First-principles data

When the gas-phase reaction GeMe3(OCH2CF3) → GeMe3 + OCH2CF3 is calculated with r2SCAN-D4//PBE0-D3(BJ) (remark: not checked against measurements), the bond dissociation enthalpy at 298 K is 381.5 kJ/mol.
When the gas-phase reaction AlF3(CO) → AlF3 + CO is calculated with PBE0-D3(BJ) (remark: this method missed its lab check), the bond dissociation enthalpy at 298 K is 63.3 kJ/mol and the reaction entropy at 298 K and 1 bar is 131 J/(mol K).
We ran ωB97M-V//PBE0-D3(BJ) on the gas-phase reaction ZnMe(OAc) → ZnMe + OAc (remark: not checked against measurements) and found that its bond dissociation enthalpy at 298 K is 448.1 kJ/mol, its Gibbs energy of reaction at 298 K and 1 bar is 403 kJ/mol, its Gibbs energy of reaction at 500 K and 1 bar is 369 kJ/mol and its Gibbs energy of reaction at 700 K and 1 bar is 336 kJ/mol.
When the gas-phase reaction MoF2(OH)3 → MoF2(OH)2 + OH is calculated with CCSD(T)//PBE0-D3(BJ) (remark: not checked against measurements), the bond dissociation enthalpy at 298 K is 340.9 kJ/mol.
When the gas-phase reaction SeH(NHMe) → SeH + NHMe is calculated with PBE0-D3(BJ) (remark: not checked against measurements), the bond dissociation enthalpy at 298 K is 214.5 kJ/mol and the reaction entropy at 298 K and 1 bar is 152 J/(mol K).
We ran r2SCAN-D4//PBE0-D3(BJ) on the gas-phase reaction PdCl2 → PdCl + Cl (remark: not checked against measurements; spin-orbit coupling is treated only roughly; the program warned about an electronic state) and found that its bond dissociation enthalpy at 298 K is 266.1 kJ/mol.
We ran ωB97M(2)//PBE0-D3(BJ) on the gas-phase reaction In(CH2Ph)Cl2 → InCl2 + CH2Ph (remark: not checked against measurements) and found that its bond dissociation enthalpy at 298 K is 215.7 kJ/mol.
When the gas-phase reaction SbMe → Sb + Me is calculated with r2SCAN-D4//PBE0-D3(BJ), the bond dissociation enthalpy at 298 K is 197.3 kJ/mol.